First-principles data

pseudomorphic Co overlayer on Zn(0001); r²SCAN+rVV10; film strain from lattice mismatch, own HCP (0001) reference (+ = tensile, − = compressive) 5.3 %
bare (0001)-oriented ruthenium surface, surface Ru atom (bonded to 9 Ru, and to C of the adsorbate; 0.1 Å above the adsorbate-free surface's top heavy atom) beside intact adsorbed hexafluoroacetylacetone (enol), adsorbate coverage of 0.99 per nm²; PBEsol ΔSCF on r²SCAN+rVV10 geometries (remark: its lab check passed, but had no case like this); Ru 3d5/2 core-level binding energy relative to E_F (calibrated against one experimental peak) 279.65 eV; XPS chemical shift of Ru 3d5/2 from the substrate component -0.35 eV
Au adatom on Ir(111); transition-state theory on r²SCAN+rVV10 (remark: this method missed its lab check on barriers); hopping rate per path in the easiest direction at 25 °C 1.5e+09 s⁻¹; hopping rate per path in the easiest direction at 100 °C 5.9e+09 s⁻¹; hopping rate per path in the easiest direction at 250 °C 2.7e+10 s⁻¹
gas-phase reaction BMe2(CH2SiMe3) → BMe2 + CH2SiMe3; PBE0-D3(BJ) (remark: not checked against measurements); BDE at 298 K 428.3 kJ mol⁻¹; molar reaction entropy Δ_rS_m at 298 K and 1 bar 201 J/(mol K)
dried amorphous SiO2 surface with strained, exposed Si and a free OH density of 1.4 nm⁻², O atom (bonded to Mo) of intact adsorbed MoOCl4, adsorbate coverage of 0.69 per nm²; HSE06 ΔSCF on r²SCAN+rVV10 geometries (remark: its lab check passed, but had no case like this; one small patch, and a learned potential made the glass; the surface is metastable, as it has a lower form; at best metastable, as a reacted form is lower; less sure, as electrons probably drifted into a level that the hole pulls down); O 1s core-level binding energy (CLBE, from the surface's pre-adsorption vacuum level, aligned to one measured peak) 538.78 eV; XPS chemical shift of O 1s from the substrate component 0.62 eV
loss of OCH2CF3 from SiF3(OCH2CF3) to give SiF3 in the gas phase; PBE0-D3(BJ)//ωB97X-D3(BJ) (remark: not checked against measurements); energy required to break the bond at T = 0 K 5.08 eV
low-density amorphous InGaZnO4 (4.75 g/cm³), O atom (bonded to 1 In, 1 Ga and 1 Zn at 1.83 to 2.04 Å), defect-free quenched configuration #2; r²SCAN (remark: such values missed their lab check; a learned potential made the glass); nuclear quadrupole coupling constant C_Q of ¹⁷O 5.31 MHz; electric field gradient asymmetry parameter 0.28
adsorbate layer of SiH on Si-terminated RhSi(011) with the MnP structure (axes c > a > b), surface cell area 1.58 nm²; rev-vdW-DF2 (remark: not checked against measurements); adlayer formation energy per adsorbate at 13.3/nm², with gaseous SiH4 and H2 as reference states -0.35 eV
N at the S site of monolayer GeS in its puckered, phosphorene-type phase (free-standing); rev-vdW-DF2 (remark: such values missed their lab check); (+/0) level relative to the valence band maximum -0.19 eV; (+/0) level's depth below the conduction band minimum 1.85 eV; defect level ε(+1/0) with respect to the vacuum level -5.35 eV; (0/-) level relative to the valence band maximum 0.56 eV; (0/-) level's depth below the conduction band minimum 1.09 eV; defect level ε(0/-1) with respect to the vacuum level -4.59 eV
RuAl(110) (CsCl structure type) covered by a thin melt-quenched SiO2 overlayer, overlayer of 39 atoms/nm², configurational average (n = 2), 101 Å² surface supercell; LAK + Boltzmann transport (remark: the same calculation in r2SCAN missed its lab check on pure metals; a learned potential made the layer); 1 - p (0 for a specular surface) 0.738; dρ/d(1/t) per surface in the thick-film limit, averaged over transport directions 8.08 μΩ cm nm; excess resistivity × film thickness per surface, thick-film limit, for current flow along [001] 4.35 μΩ cm nm; excess resistivity × film thickness per surface, thick-film limit, for current flow along [1-10] 11.81 μΩ cm nm
gas-phase ion-pair formation e⁻ + NiPr → iPr⁻ + N⁺ + e⁻, parent molecule: isopropylnitrene; CCSD(T)//ωB97X-D3(BJ) (remark: not checked against measurements); thermochemical reaction threshold ΔE(0 K) 17.70 eV
an O vacancy near the interface of amorphous Al2O3 on amorphous InGaZnO4, 3.2 Å into the amorphous Al2O3 from interface 1, at a site bonded to 4 Al; HSE06 (remark: one site in one model; one charge is only metastable; the defect moves or rebonds away from this site; a lower structure may be missing; this method missed its lab check; includes rebonding); ΔQ (+2/0) 13.5 amu^½ Å
bare (110)-oriented molybdenum surface, ordered monolayer of the phosphonic acid C6H7O3P (R-PO(OH)2 → RPO3H* + ½ H2, R = phenyl), molecules packed at 3.58 per nm², 1 to a cell; rev-vdW-DF2 (remark: this kind of calculation missed its lab check; such changes were mostly too negative); work function change upon coating -1.90 eV
interstitial H in a heterostructure of amorphous HfO2 between TiN(001) electrodes, at interface 1, 8.6 Å from the electrode's outer plane, in amorphous HfO2, 8.6×10¹³ per cm²; HSE06 (remark: one site in one model; only one void was searched; not checked against measurements); E_form (E_F = electrode Fermi level, μ referenced to molecular H2) 0.56 eV
amorphous In-Ga-Zn oxide (In:Ga:Zn = 5:1:3), In atom (with a share of the trapped electrons; neighbours O at 2.26, 2.32, 2.47 and 2.51 Å; nearest metal Ga at 3.12 Å; 3.08 Å from the defect) at interstitial H (charge -1; as a hydroxyl; nearest metals Zn at 2.4 Å, In at 2.5 Å, In at 2.6 Å, In at 2.9 Å and In at 3.1 Å); LAK ΔSCF on r²SCAN geometries (remark: not checked against measurements; a learned potential made the glass; it may ionize in a larger cell; metals trap two of the electrons, and in HSE06 such forms are almost never as stable as charge +1; includes a lasting rearrangement of the glass; without the cell's charged background, about 0.2 eV higher per unit of positive charge); ΔBE(In 3d) relative to the In mean in the defect-free film -0.41 eV
Si, boron substitutional complexed with a nickel interstitial defect (B_Si–Ni_i), overall spin moment 1 μB when the defect charge is 0, 0 μB when it is -1; DD-r²SCAN; (0/-) level relative to the valence band maximum 0.35 eV; (0/-) level's depth below the conduction band minimum 0.80 eV
I/Cu(100) with 1.0 I atoms nm⁻² adsorbed on the originally clean surface, 1.01 nm² surface cell; r²SCAN+rVV10 (remark: from a provisional projection); pre-modification mean ICOHP of the Cu-Cu back bonds that survive, at surface Cu that becomes bonded to 1 added I -0.91 eV; ⟨ICOHP⟩ of intact Cu–Cu backbonds, after modification, surface Cu with 1 added I -0.86 eV
an isolated pair of neutral Li and Be atoms, lowest electronic state found, classical scattering by the repulsive part of the potential, by centre-of-mass energy; scalar-relativistic CCSD(T) (remark: not checked against measurements); momentum-transfer cross section at 100 eV 0.693 Å²; momentum-transfer cross section at 300 eV 0.270 Å²; momentum-transfer cross section at 1000 eV 0.0692 Å²
β-Si3N4 in P63/m, Y on Si's site, in its lowest form at each charge; HSE06 (remark: the supercell may bias an open shell's anisotropy; a charge isn't stable at this strain; not checked against measurements); defect level E(0/-1) − E_v, (001) biaxial strain of -2% 0.539 eV
PdAl in P213, off-center C on Pd's site; r²SCAN (remark: not checked against measurements); E_f − E_f,min for C sites, Pd-rich limit bounded by zero native defect formation energy 1.96 eV; E_f − E_f,min for C sites, Al-rich limit bounded by zero native defect formation energy 0.38 eV; E_f − E_f,min for C sites at mid-range chemical potentials 1.17 eV
one N atom replacing one O atom in amorphous In-Zn oxide (In:Zn atomic ratio 1:3), O site, first-shell Zn at 1.92, 1.96, 1.99 and 2.02 Å in the undefected cell; HISS (remark: a learned potential made the glass; not checked against measurements, and a related check on crystals missed; a single hole may be bound too weakly; one site in one model); correlation energy U 0.05 eV
bond cleavage in gaseous SI2⁻ yielding SI⁻ and a neutral I atom; ωB97M-V//ωB97X-D3(BJ) (remark: not checked against measurements); dissociation energy (T = 0 K) 1.16 eV
H/Si0.5Ge0.5(100)-(2×1) at a coverage of one H on each dimer atom, etch step (*Ge)(*GeH)(*Si)Si(OH) + H2O(g) → (*Ge)(*Si)Si(OH)2 + *GeH2 (H2O breaking the Si-Ge dimer bond), Si site, nearest neighbors before the step: O 1.66 Å, Si 2.36 Å, Ge 2.40 Å, Ge 2.46 Å, bond broken: 2.46 Å, cell area: 1.22 nm²; r²SCAN+rVV10 (remark: this method missed its lab check on barriers; one random arrangement of the alloy); intrinsic activation barrier (referenced to the adsorbed reactants) 1.18 eV; energy of the transition state with respect to the infinitely separated reactants 0.70 eV; reverse barrier height 1.77 eV
the gas-phase reaction Ir(acac)(cod) → Ir(cod) + acac, acac: acetylacetonato, cod: 1,5-cyclooctadiene; a collision-limit estimate on ωB97M-V//PBE0-D3(BJ) (remark: not checked against measurements); upper bound on log10(k∞/s⁻¹) at 200 °C -32.5; upper bound on log10(k∞/s⁻¹) at 300 °C -23.0; upper bound on log10(k∞/s⁻¹) at 400 °C -16.3
the reaction CH3CCH2* + O* → CH3CCH* + OH* on W(110); harmonic transition-state theory on r²SCAN+rVV10//rev-vdW-DF2 (remark: the same calculation in rev-vdW-DF2 missed its lab check on barriers; a lower path, on which other bonds change too, may exist); log10 of the forward rate constant in s⁻¹ at 200 °C, per site at unit coverages -1.1; log10 of the forward rate constant in s⁻¹ at 300 °C, per site at unit coverages 1.4; log10 of the forward rate constant in s⁻¹ at 400 °C, per site at unit coverages 3.2; log10 of the reverse rate constant in s⁻¹ at 300 °C, per site at unit coverages 0.1
chlorine interstitial defect in amorphous In-Ga-Zn oxide of metal composition In:Ga:Zn = 1:4:1, for E_F at the CB minimum and ½Cl2 as the reservoir, at the position where Cl settles at charge -1 as chloride, with bond distances of 2.40 Å to Ga and of 2.63 and 2.91 Å to In; r²SCAN (remark: a learned potential made the glass; not checked against measurements; one site in one model); defect formation energy, q = -1 -0.95 eV
the gas-phase dissociative electron attachment e⁻ + NbOBr2 → NbOBr + Br⁻; PBE0-D3(BJ)//ωB97X-D3(BJ) (remark: not checked against measurements); thermochemical reaction threshold ΔE(0 K) 0.87 eV
a parallel bilayer of MoS2 in AbA BcB stacking, at +1% biaxial strain, sites lettered from the bottom, anions in capitals; optB86b-vdW (remark: not checked against measurements; sensitive to the choice of valence shells); vdW gap d_vdW (atomic plane to atomic plane) 3.021 Å
an isolated pair of neutral Se and Au atoms, lowest electronic state found, relative to the separate atoms; scalar-relativistic ωB97M-V (remark: not checked against measurements); two-body interaction energy at 0.35 Å separation 9201.7 eV; two-body interaction energy at 0.4 Å separation 6334.2 eV; two-body interaction energy at 0.45 Å separation 4471.7 eV; two-body interaction energy at 0.5 Å separation 3186.9 eV; two-body interaction energy at 0.6 Å separation 1678.8 eV; two-body interaction energy at 0.7 Å separation 955.6 eV
amorphous In-Ga-Zn-O (In:Ga:Zn = 4:1:1), O atom (bonded to 3 In and 1 Ga at 2.07 to 2.22 Å), defect-free quenched configuration #2; r²SCAN (remark: such values missed their lab check; a learned potential made the glass); nuclear quadrupole coupling constant C_Q of ¹⁷O -1.98 MHz; electric field gradient asymmetry parameter 0.71
GeAsSe in Pnna, antimony replacing selenium (Sb_Se); DD-RSH-CAM (remark: this method missed its lab check on levels); luminescence band width at 300 K for capture of a hole by the defect with charge -1 0.21 eV
the reaction AlH(iPr-amd)* → Al(iPr-amd)* + H* on Al-terminated θ-CuAl2(001), iPr-amd: N,N'-diisopropylacetamidinate; rev-vdW-DF2 (remark: this method puts whole depositions too far uphill); reaction energy relative to isolated adsorbed species, without coadsorbate interactions 0.35 eV